Computed values

Crystal & Symmetry & Functional & Result \\
\hline
RbCeSe2 & P63/mmc & HSE06 & theoretical min. direct gap 3.08 eV \\
Cs$_{2}$RbLuF$_{6}$ & #225 & HSE06 & theoretical min. direct gap 8.13 eV; theoretical energy gap including spin-orbit interaction 7.90 eV; theoretical smallest same-k valence-to-conduction gap with SOC 7.92 eV \\
RbPSe2S & Immm & HSE06 & theoretical min. direct gap 2.02 eV; theoretical energy gap including spin-orbit interaction 1.99 eV \\
Hf3O3N2 & Cm & GW (G₀W₀@r2SCAN) & theoretical min. direct gap 5.18 eV; quasiparticle weight at the valence band maximum 0.78; quasiparticle renormalization factor Z at the CBM 0.81; theoretical energy gap including spin-orbit interaction 4.90 eV; theoretical smallest same-k valence-to-conduction gap with SOC 5.16 eV \\
C$_{6}$H$_{18}$N$_{2}$O$_{6}$S$_{2}$Zn & #15 & HSE06 & theoretical min. direct gap 6.36 eV; theoretical energy gap including spin-orbit interaction 6.35 eV \\
LaMg$_{3}$P$_{3}$ & #148 & HSE06 & theoretical min. direct gap 2.27 eV; theoretical energy gap including spin-orbit interaction 1.81 eV \\
Na$_{2}$AgYCl$_{6}$ & #146 & HSE06 & theoretical min. direct gap 5.42 eV; theoretical energy gap including spin-orbit interaction 5.26 eV \\
MnSnF4 & C2 & HSE06 & theoretical min. direct gap 4.61 eV; theoretical energy gap including spin-orbit interaction 4.53 eV \\
Ca2AgRuO6 & R3 & r2SCAN & theoretical min. direct gap 0.30 eV \\
RbPbVBr6 & C2 & HSE06 & theoretical min. direct gap 2.15 eV; theoretical energy gap including spin-orbit interaction 2.11 eV \\
Rb$_{2}$PbRhCl$_{8}$ & #2 & HSE06 & theoretical min. direct gap 0.87 eV \\
SrGaIrO5 & C2/c & HSE06 & theoretical min. direct gap 1.54 eV \\
Ca6Sn2O & Fm-3m & HSE06 & theoretical min. direct gap 0.79 eV; theoretical energy gap including spin-orbit interaction 0.64 eV; theoretical smallest same-k valence-to-conduction gap with SOC 0.68 eV \\
BiAl2Se4 & P4/nnc & HSE06 & theoretical min. direct gap 3.06 eV; theoretical energy gap including spin-orbit interaction 2.13 eV; theoretical smallest same-k valence-to-conduction gap with SOC 2.17 eV \\
KH2PO3S & Cm & HSE06 & theoretical min. direct gap 6.05 eV; theoretical energy gap including spin-orbit interaction 5.98 eV \\
TiVSe$_{3}$ & #148 & r2SCAN & theoretical min. direct gap 0.32 eV \\